DFT results

Q: What does r²SCAN give for Ta2OsIr2NiZn2 (space group No. 5)?
A: The density of states within about 0.4 eV of the Fermi energy is 0.399 states/eV per atom.

Q: What does PET-OMAD-S (machine-learned potential) give for Ca2Pd3AgGa4 (space group P-4m2)?
A: The frequency of the lowest Γ-point optical mode (negative values denote imaginary frequencies) is 47.93 cm-1.